| crystal | space group | case | method | remark | result |
|---|---|---|---|---|---|
| near-interface Si dangling bond with two Si and one Ge back-bonds at SiO2 on Si-strained Si0.5Ge0.5(001) | - | 0.8 Å into the Si0.5Ge0.5 from interface 2, total charge 0, reaction: Si-H + H2O → Si-OH + H2 | r2SCAN + transition-state theory with a kT/h prefactor | one path at one site in one model; not checked against measurements | log₁₀ of the forward reaction rate (s⁻¹) including zero-point energy at 125 °C -0.6; log₁₀ of the forward reaction rate (s⁻¹) including zero-point energy at 400 °C 5.1; log10(k_rev/s⁻¹) with zero-point energy correction at 125 °C -4.2; log10(k_rev/s⁻¹) with zero-point energy correction at 400 °C 3.0 |
| gaseous SiH3Et | - | name: ethylsilane | G0W0@ωB97X-D3(BJ)//ωB97X-D3(BJ) | - | negative of the energy of occupied level 7 relative to vacuum, counted from the highest, degenerate levels grouped 17.7 eV |
| amorphous In-Zn oxide (In:Zn = 2:1) | - | O atom (bonded to 3 In and 1 Zn; 3.40 Å from the defect) at interstitial H (charge -1; as H on metal; nearest metals Zn at 2.0 Å, In at 2.0 Å, Zn at 2.0 Å, Zn at 2.3 Å and Zn at 3.1 Å) | LAK on r2SCAN geometries | such values missed their lab check; a learned potential made the glass; it may ionize in a larger cell; usually not the lowest form at this charge | oxygen-17 quadrupolar coupling C_Q 3.37 MHz |
| h-boron nitride | - | defect pair of boron-site beryllium and boron-site carbon, at the measured lattice, charge 0, atom: C with 3 N at 1.33 to 1.39 Å, part of the defect | r2SCAN ΔSCF | such values missed their lab check | C 1s core-level binding energy shift relative to substitutional C on the N site in charge state -1 9.00 eV; C 1s BE shift due to initial-state effects, relative to the C-on-N defect at q = -1 8.87 eV; final-state contribution to the C 1s core-level shift relative to C on the N site in charge state -1 0.13 eV |
| AgScP2S6 (monolayer, CuInP2S6-type) | - | in a form with no polar shift, on the polar form's lattice | r2SCAN+rVV10 | not checked against measurements; it has no polar well | total energy minus that of the polar form -0.01 meV per 10-atom cell |
| gas-phase proton-transfer reaction Ti(NH2)I3 + NH3 → Ti(NH2)2I2 + HI | - | - | transition-state theory with Eckart tunneling on CCSD(T)//ωB97X-D3(BJ) | the same calculation in ωB97M-V missed its lab check on rates; its basis overbinds saddles with such heavy atoms, so the barrier is probably too low | log10(k_∞/cm³ molecule⁻¹ s⁻¹) at 100 °C -21.9; log10(k_∞/cm³ molecule⁻¹ s⁻¹) at 200 °C -20.1; log10(k_∞/cm³ molecule⁻¹ s⁻¹) at 300 °C -19.0; log10(k_∞/cm³ molecule⁻¹ s⁻¹) at 400 °C -18.1 |
| monoclinic HfO2 | P21/c | F on O's site next to In on Hf's site, on the O site with 3 Hf neighbours at a mean 2.08 Å, net spin 1 μB at charge -1 and 0 μB at charge -2 | HISS | one charge is never the lowest (negative U); it has rearranged away from the named sites; such values missed their lab check | vertical absorption energy for exciting an electron from the defect at charge -2 to the conduction band 3.65 eV |
| Al(CH3)3I(ads) → Al(CH3)3(ads) + I(ads) on Al3Ta(110) (Al termination, C precoverage 8.6 nm⁻²) | - | 1.4 nm² cell | rev-vdW-DF2 | this method missed its lab check on clean surfaces' barriers; the surface itself rearranges; the layer rearranges into a lower form than its reference; an adsorbate has partly split; the layer has a lower arrangement that the search missed; counts from the reactant's rearranged layer; may include a further rebuilding of the surface; the saddle is mainly another motion than the bond's breaking | transition-state energy relative to the adsorbed reactant 0.17 eV |
| hexagonal La2O3 | P-3m1 | Fe on La's site, net spin 6 μB at charge +1 and 5 μB at charge 0 | HISS + one-dimensional multiphonon theory with HSE06 coupling | the host also self-traps holes; from an extrapolated curve; such values missed their lab check badly, and real capture can be far faster | direct multiphonon hole capture cross-section at 300 K, charge state 0 6.5e-15 cm² |
| Si2H6(ad) → SiH3SiH2(ad) + H(ad) on Ni/Si-terminated NiSi(111) precovered with CH2CHCH2 at 1.7 × 10¹⁴ cm⁻² | - | 1.16 nm² cell | harmonic transition-state theory on RPBE//rev-vdW-DF2 | an adsorbed state may be short-lived; it may split as it lands; the reactant is unbound in this method, so this means little | log10 k_fwd (s⁻¹) at 200 °C 10.4; log10 k_fwd (s⁻¹) at 300 °C 10.6; log10 k_fwd (s⁻¹) at 400 °C 10.6 |
| the third transition state in the aqueous cleavage of the Ge-O bond of Ge(OH)-OGeOH (a cluster model of GeO) by HCl | - | 3 further explicit waters, etchant at 1 mol/L, its parts already together, associative path; at this point: H transfer | B3LYP-D4/C-PCM | - | Ge–O(leaving group) distance 1.916 Å; imaginary frequency magnitude 696 cm-1 |
| HNMe2 adsorbed on bare monoclinic WO3(001) | - | coverage 0.92 per nm², intact | r2SCAN+rVV10 | - | net atoms-in-molecules (Bader) charge on the adsorbate 0.15 e; E_vac(after adsorption) − E_vac(before adsorption) -0.74 eV |
| Rh(100) surface carrying 20.9 adsorbed hydrogen atoms per nm², with no termination before adsorption | - | 1.15 nm² cell | r2SCAN+rVV10 | from a provisional projection; its electronic state is in doubt; r2SCAN+rVV10's magnetism here may be an artefact | average back-bond ICOHP to Rh before surface modification (bonds that stay intact, surface Rh that receives 3 added H) -1.33 eV; bond-averaged ICOHP for intact back bonds from surface Rh with 3 added H to neighboring Rh, after modification -1.11 eV |
| reaction SiH2Cl2* → SiH2Cl* + Cl* on Ni-terminated δ-Ni2Si(100) (axes b < a < c) precovered with 2.9 CH2CHCH2 per nm² | - | 1.05 nm² cell | harmonic transition-state theory on rev-vdW-DF2 | this method missed its lab check on clean surfaces' barriers; the layer rearranges into a higher form than its reference, and a lower one may exist | log10 k_fwd (s⁻¹) at 200 °C 2.2; log10 k_fwd (s⁻¹) at 300 °C 4.1; log10 k_fwd (s⁻¹) at 400 °C 5.4; log₁₀(k_−1/s⁻¹), reverse step, per site with θ = 1 for each reacting adsorbate, T = 300 °C 2.6; log10 of the reactive uptake coefficient at 300 °C, excluding site blocking by the layer -1.8 |
| Al7BN8 | Cm, monoclinic | aluminum-site chromium, an ordered alloy, on the 4b site with 4 N neighbours at a mean 1.90 Å, in the growth that favours it most, with chemical potentials relative to the elements of 0 eV for Cr and -1.51 eV for Al | r2SCAN with HSE06 band edges | the host itself is unstable; the chemical potentials are unsure; not checked against measurements | formation energy in the +2 charge state with the Fermi level at the valence band maximum -2.63 eV; formation energy in the +1 charge state with the Fermi level at the valence band maximum -1.39 eV; formation energy in the 0 charge state with the Fermi level at the valence band maximum 1.41 eV; formation energy in the -1 charge state with the Fermi level at the valence band maximum 5.01 eV; formation energy in the -2 charge state with the Fermi level at the valence band maximum 9.57 eV; formation energy ΔE_f with the Fermi level at the center of the bandgap 1.15 eV |
| Si(100)-(2×1):F with one F per dimer atom | - | etch step (*Si)2(*SiF)SiF + F2(g) → (*Si)(*SiF)SiF2 + *SiF (F2 breaking the Si-Si back bond; doped with P; P in place of a subsurface Si, two bonds from the site), 1.18 nm² cell | HSE06-D3(BJ)//r2SCAN+rVV10 | not checked against measurements; a state is metallic, and so sensitive to the k-mesh; for very heavy doping, and the dopant's effect is uncertain by about 0.1 eV; its electronic state is in doubt | ΔE_rxn from isolated reactants to product -6.84 eV |